Simulation summary

crystal	system	theory	remark	result
uncovered (111) face of CoSi2 with a terminal silicon–cobalt–silicon trilayer	N atom (bonded to N and O) of intact adsorbed N2O, coverage 0.91 per nm²	r2SCAN ΔSCF on r2SCAN+rVV10 geometries	not checked against measurements; at best metastable, as a reacted form is lower	core-level N 1s binding-energy shift (relative to N bonded to N and O in gaseous N2O, after adding the adsorbate-free surface's work function) -7.75 eV; initial-state part of the N 1s shift (relative to N bonded to N and O in gaseous N2O, after adding the adsorbate-free surface's work function) -2.16 eV; final-state (screening) part of the N 1s shift (relative to N bonded to N and O in gaseous N2O, after adding the adsorbate-free surface's work function) -5.59 eV
α-cristobalite SiO2(101) with 4.9 Q³ silanols/nm²	N atom (in a molecule with no bond to the surface; bonded to 3 H; accepting an H bond from O, donating an H bond to O) of intact adsorbed NH3, coverage 0.61 per nm²	HSE06 ΔSCF on r2SCAN+rVV10 geometries	not checked against measurements	XPS chemical shift of N 1s vs. N bonded to 3 H in NH3(g) 0.33 eV